Simulation summary

Q: What does HSE06 give for NaMgAt3 in P63/mmc (at 3 GPa)?
A: The calculated min. direct gap is 2.099 eV.

Task: estimate the HSE06 result for KRb3Ag4Se4 in I4mm (+5.4% shear strain between [001] and [110]).
Answer: calculated min. direct gap 1.387 eV, elastic strain energy 2.795 meV per atom and shear stress 0.586 GPa

Task: estimate the PBEsol+D3(BJ) result for Al₃GaSb₂Bi₂ in Fmm2 (-3% uniaxial strain parallel to [010]).
Answer: calculated min. direct gap 0.271 eV

Q: What does HSE06 give for SrCaO4 in C2?
A: The calculated min. direct gap is 5.628 eV.

Q: What does CAM-B3LYP give for ScTlGeI₆ in P312?
A: The calculated min. direct gap is 5.796 eV.

Task: estimate the DSH result for Rb₂InSbTe₄ in P2/m (lattice fixed to that of Rb₂YSbTe₄).
Answer: calculated min. direct gap 1.617 eV

Task: estimate the DD-RSH-CAM result for Cs₂SrCaH₆ in Fm-3m.
Answer: calculated min. direct gap 5.304 eV

Q: What does PBEsol give for BeHg₂Cd₂S₅ in Imm2?
A: The calculated min. direct gap is 0.464 eV.

Task: estimate the HISS result for CuSiAsS in R3m.
Answer: calculated min. direct gap 1.711 eV

Task: estimate the DD-PBE0 result for InGa₃Te₃S in P3m1 (P = 1 GPa).
Answer: calculated min. direct gap 1.137 eV

Task: estimate the PBEsol result for Ba₄N₂HBr in R-3m (biaxial ε∥ = -0.75%, (0001) plane).
Answer: calculated min. direct gap 1.028 eV

Task: estimate the LAK result for YWN₃ in Pm.
Answer: calculated min. direct gap 1.161 eV

Q: What does PBE0 give for Cu₂MgSiO₄ in C2/m?
A: The calculated min. direct gap is 3.848 eV, the GH is 73.53 GPa, the E_Hill is 191.2 GPa, the polycrystalline Poisson's ratio ν (Hill average) is 0.300, the longitudinal wave velocity of the polycrystalline aggregate is 7.203 km/s and the transverse sound velocity vt of the polycrystalline aggregate is 3.849 km/s.

Task: estimate the r2SCAN0 result for BiInO₃ in Pna2₁ (+1.5% biaxial (010) strain at constant perpendicular cell length).
Answer: calculated min. direct gap 5.338 eV

Q: What does HSE06 give for AlB₄N₅ in I-4m2 (-1% uniaxial strain parallel to [110])?
A: The calculated min. direct gap is 5.113 eV.

Task: estimate the HSE06+D3(BJ) result for ScSb₂Se₂S₂Br in C2/m (uniaxial [010] strain of +2%, laterally clamped).
Answer: calculated min. direct gap 1.834 eV, elastic strain energy 3.317 meV per atom and σ (uniaxial, tension positive) 2.224 GPa